Calculated properties

crystal, system, theory, remark, binding energy (positive if bound) relative to interstitial H 5.6 Å into the amorphous HfO2 (Fermi level at mid-gap of monolayer WS2) [eV], binding energy (positive if bound) relative to interstitial H 5.6 Å into the amorphous HfO2 (Fermi level at the CBM of monolayer WS2) [eV]
dangling bond on twofold Hf-coordinated O with H added near the interface between amorphous HfO2 and a WS2 monolayer, 1.2 Å into the amorphous HfO2 from interface 2, HSE06+D3(BJ), one site in one model; a lower structure may be missing; not checked against measurements, 0.44, 0.44